DFT results

[PBEsol] hydroxylated monoclinic HfO2(-111), with 2.3 terminal OH and 2.3 bridging OH per nm², band of the umbrella of CH3 bonded to Al (one mode per cell) at the reacting site after the step O-H* + AlMe3 → O-AlMe2* + CH4, 1.3 nm² cell (remark: not checked against measurements; the product may have lower forms): integrated IR absorption intensity per cell, polarised along the surface normal = 17 km/mol